Simulation summary

| Crystal | Space group | Case | Theory | Remark | Result | observed |
|---|---|---|---|---|---|---|
| Pd2Cu3 | R-3m | - | PET-OMat-S (machine-learned potential) | - | enthalpy of formation 0.0 eV per atom | - |
| AlAs | I-4m2 | neutral Al vacancy, under -1% of biaxial strain in the (001) plane, 32-atom cell | DFT-LDA | - | computed maximum gap around the Fermi energy 1.127 eV; computed electronic gap between occupied and empty levels 0.000 eV | undoped AlAs (zincblende, F-43m): band gap = 2.15 eV (300 K, indirect, excitonic gap, photoluminescence) |
| CsRbSnI₆ | F-43m, no. 216 | Sb incorporated on the Sn sublattice, substitution level 1/4 | BLYP | doubtful: the moment doesn't fit the electron count, so bands are partly filled on this k-mesh | net spin magnetisation per cell 0.746 Bohr magnetons; highest spin magnetic moment among all atomic sites 0.086 Bohr magnetons | - |
| (010) Pd₇Se₂ surface | P2₁/c, no. 14 | 8.0 Å thick | DFT-LDA | - | computed band gap E_g 0.0 eV | - |
| Bi₂Sb₂SeTe₅ | - | ultrathin sheet | DFT (PBEsol) | - | computed maximum gap around the Fermi energy 0.659 eV; computed electronic gap between occupied and empty levels 0.659 eV | - |
| (100) AgLiS surface | Cmcm, no. 63 | 6.8 Å thick | DFT-LDA | - | electron affinity (EA) 3.2 eV | - |
| (111) cuprous oxide surface | Pn-3m, no. 224 | 9.9 Å thick | PW91 | doubtful: it includes the strain energy of another functional's geometry | surface formation energy 0.8 J m⁻² | - |
| Al₂Cd | I4/mmm, no. 139 | - | PET-OMAD-S (machine-learned potential) | - | enthalpy of formation 0.1 eV per atom | - |
| Ni₃Fe | - | slab model of the (111) surface, around 8 Å in thickness | DFT (PBE) | doubtful | near-E_F spin polarization -68.54 % | - |
| nickel | - | slab model of the (0001) surface, ~10 Å thick, outermost Ni replaced by Au | DFT-LDA | - | computed band gap E_g 0.0 eV | - |
| HfTeS | - | ultrathin sheet | DFT (PBEsol) | - | electron affinity (EA) 4.9 eV | - |
| YScTa₂O₈ | P2, no. 3 | W incorporated on the Ta sublattice (site 1 of 2), substitution level 1/4 | DFT-LDA | - | net spin magnetisation per cell 1 Bohr magnetons; highest spin magnetic moment among all atomic sites 0.587 Bohr magnetons | - |
| (11-20) ScV₂N₂Br surface | P-6m2, no. 187 | 6.2 Å thick | DFT (PBE) | - | average nearest-neighbor distance 2.045 Å; film thickness measured between the outermost atomic centers 6.636 Å; shortest interatomic distance 1.795 Å | - |
| dicalcium germanide | I4/mmm, no. 139 | biaxially strained by +1.5% in the (001) plane | DFT (PBE) | - | length of lattice vector a 5.174 Å; lattice parameter c 7.170 Å | - |
| BaHfAl4 | F-43m | Ta substituting for Hf, 1 in 4 | r2SCAN meta-GGA | - | electronic density of states near the Fermi level (within about 0.4 eV) 0.542 states/eV per atom | - |
| (11-20) Cu₃Zn surface | R-3m, no. 166 | 7.6 Å thick | WC | doubtful: it includes the strain energy of another functional's geometry | surface formation energy 1.6 J m⁻² | - |
| (100) CoPtNi surface | P4/nmm, no. 129 | 5.3 Å thick | DFT (PBEsol) | - | surface formation energy 2.1 J m⁻² | - |
| arsenic | - | slab model of the (11-20) surface, ~10 Å thick, outermost As replaced by Sb | HSE06 hybrid DFT | - | VBM depth below vacuum 4.1 eV | - |
| (110) TiZrC₂ surface | P4/mmm, no. 123 | 11.4 Å thick | DFT (PBE) | - | electronic density of states near the Fermi level (within about 0.2 eV) 0.210 states/eV per atom | - |
| rutile SnO2 | P42/mnm | (100) surface, 4.8 Å film | PW91 | - | VBM depth below vacuum 8.1 eV | SnO2 (P42/mnm): ionisation energy = 8.6 eV |
| (0001) Mg₃Au surface | P6₃/mmc, no. 194 | 12.8 Å thick | DFT (PBE) | - | surface formation energy 0.9 J m⁻² | - |
| YBiTe₃ | R3m, no. 160 | ultrathin sheet, number of layers: 1 | PBE+D3(BJ) | - | average nearest-neighbor distance 3.042 Å; distance between the outermost atomic planes 7.376 Å; length of lattice vector a 4.343 Å | - |
| Cd₄Se₂STe | Pmm2, no. 25 | - | r2SCAN meta-GGA | - | average volume per atom 29 Å^3/atom | - |
| (100) LaPd₂Sb₂ surface | P4/nmm, no. 129 | 4.7 Å thick | r2SCAN meta-GGA | - | workfunction 4.4 eV | - |